Calculated properties

optB88-vdW on rev-vdW-DF2 geometries run on bare monoclinic HfO2(-111), ordered monolayer of the amine C12H27N (R-NH2 → RNH2*, R = dodecyl), 2.29 molecules per nm², 1 per cell (remark: this kind of calculation missed its lab check; such changes were mostly too negative) finished: work function change upon coating (vacuum level shift, no band bending) = -1.71 eV
r2SCAN+rVV10 on rev-vdW-DF2 geometries run on clean α-Al2O3(0001) surface, ordered monolayer of the carboxylic acid C12H22O2 (R-COOH → RCOO* + H*, R = undec-10-enyl, H* on a surface anion), 2.56 molecules per nm², 1 per cell (remark: this kind of calculation missed its lab check; such changes were mostly too negative) finished: work function change upon coating (vacuum level shift, no band bending) = -1.06 eV
BEEF-vdW on rev-vdW-DF2 geometries run on clean anatase TiO2(101) surface, ordered monolayer of the sulfonic acid C18H38O3S (R-SO3H → RSO3* + H*, R = octadecyl, H* on a surface anion), 3.45 molecules per nm², 2 per cell (remark: this kind of calculation missed its lab check; such changes were mostly too negative) finished: work function change upon coating (vacuum level shift, no band bending) = -0.30 eV
rev-vdW-DF2 run on bare Cu(111) surface, ordered monolayer of the phosphonic acid C4H11O3P (R-PO(OH)2 → RPO3H* + ½ H2, R = butyl), 5.21 molecules per nm², 2 per cell (remark: this kind of calculation missed its lab check; such changes were mostly too negative) finished: WF shift vs. uncoated substrate = -1.10 eV
rev-vdW-DF2 run on bare Mo(110) surface, ordered monolayer of the phosphonic acid C6H7O3P (R-PO(OH)2 → RPO3* + H2, R = phenyl), 3.58 molecules per nm², 1 per cell (remark: this kind of calculation missed its lab check; such changes were mostly too negative) finished: WF shift vs. uncoated substrate = -2.01 eV
optB88-vdW on rev-vdW-DF2 geometries run on bare Co(0001) surface, ordered monolayer of the phosphonic acid C11H23O3P (R-PO(OH)2 → RPO3H* + ½ H2, R = undec-10-enyl), 3.17 molecules per nm², 1 per cell (remark: this kind of calculation missed its lab check; such changes were mostly too negative; noisy by about 0.05 eV) finished: WF shift vs. uncoated substrate = -0.90 eV
optB88-vdW on rev-vdW-DF2 geometries run on bare TiN(100), ordered monolayer of the carboxylic acid C5H10O2 (R-COOH → RCOO* + ½ H2, R = butyl), 3.74 molecules per nm², 1 per cell (remark: this kind of calculation missed its lab check; such changes were mostly too negative; noisy by about 0.05 eV) finished: WF shift vs. uncoated substrate = 0.20 eV
BEEF-vdW on rev-vdW-DF2 geometries run on adsorbate-free Cu2O(111), ordered monolayer of the thiol C12H23F3S (R-SH → RS* + H*, R = 12,12,12-trifluorododecyl, H* on a surface anion), 2.15 molecules per nm², 2 per cell (remark: this kind of calculation missed its lab check; such changes were mostly too negative; a non-stoichiometric surface may be more stable; includes a rearrangement of the surface) finished: work function change upon coating (vacuum level shift, no band bending) = -0.35 eV
BEEF-vdW on rev-vdW-DF2 geometries run on hydroxylated α-quartz SiO2(0001) (9.7 geminal silanols/nm²), ordered monolayer of the silanetriol C10H7F17O3Si (O-H* + R-Si(OH)3 → O-Si(OH)2R* + H2O, R = 1H,1H,2H,2H-perfluorodecyl), 3.25 molecules per nm², 2 per cell (remark: this kind of calculation missed its lab check; such changes were mostly too negative; the silanes aren't cross-linked) finished: work function change upon coating (vacuum level shift, no band bending) = 1.38 eV
rev-vdW-DF2 run on adsorbate-free monoclinic ZrO2(-111) surface, ordered monolayer of the amine C18H39N (R-NH2 → RNH2*, R = octadecyl), 2.25 molecules per nm², 1 per cell (remark: this kind of calculation missed its lab check; such changes were mostly too negative) finished: work function change upon coating (vacuum level shift, no band bending) = -1.38 eV
rev-vdW-DF2 run on adsorbate-free monoclinic WO3(001) surface, ordered monolayer of the sulfonic acid C18H38O3S (R-SO3H → RSO3* + H*, R = octadecyl, H* on a surface anion), 1.84 molecules per nm², 1 per cell (remark: this kind of calculation missed its lab check; such changes were mostly too negative; protons moved, so the layer isn't quite the equation's product) finished: work function change upon coating (vacuum level shift, no band bending) = -0.47 eV
BEEF-vdW on rev-vdW-DF2 geometries run on bare Ru(0001) surface, ordered monolayer of the phosphonic acid C11H26NO3P (R-PO(OH)2 → RPO3H* + ½ H2, R = 11-aminoundecyl), 3.17 molecules per nm², 1 per cell (remark: this kind of calculation missed its lab check; such changes were mostly too negative) finished: WF shift vs. uncoated substrate = -2.43 eV
BEEF-vdW on rev-vdW-DF2 geometries run on bare W(110), ordered monolayer of the phosphonic acid C10H6F17O3P (R-PO(OH)2 → RPO3* + H2, R = 1H,1H,2H,2H-perfluorodecyl), 2.83 molecules per nm², 1 per cell (remark: this kind of calculation missed its lab check; such changes were mostly too negative) finished: WF shift vs. uncoated substrate = -0.62 eV
optB88-vdW on rev-vdW-DF2 geometries run on bare Ta(110), ordered monolayer of the phosphonic acid C8H19O3P (R-PO(OH)2 → RPO3H* + ½ H2, R = octyl), 4.35 molecules per nm², 1 per cell (remark: this kind of calculation missed its lab check; such changes were mostly too negative; noisy by about 0.05 eV) finished: WF shift vs. uncoated substrate = -2.44 eV
r2SCAN+rVV10 on rev-vdW-DF2 geometries run on Si(111), with one H on each top Si atom, ordered monolayer of the alkene C12H7F17 (Si-H* + R-CH=CH2 → Si-CH2CH2R*, R = 1H,1H,2H,2H-perfluorodecyl), 2.61 molecules per nm², 1 per cell (remark: this kind of calculation missed its lab check; such changes were mostly too negative) finished: work function change upon coating (vacuum level shift, no band bending) = 0.54 eV